Calculated properties

Task: estimate the r2SCAN+rVV10 with spin-orbit coupling result for LaOs$_{2}$Ge$_{2}$ (space group I4/mmm, no. 139) (element: La).
Answer: field gradient Vzz at La -19.13 10²¹ V/m², asymmetry η of the gradient at La 0.00, quadrupole coupling of ¹³⁹La 95.28 MHz and frequency of ¹³⁹La's highest NQR line 20.42 MHz

Q: What does r2SCAN+rVV10 give for Th3P4-type La$_{3}$Te$_{4}$?
A: The field gradient Vzz at La is 3.90 10²¹ V/m², the asymmetry η of the gradient at La is 0.00, the frequency of ¹³⁹La's highest NQR line is 4.16 MHz and the quadrupole coupling of ¹³⁹La is 19.42 MHz.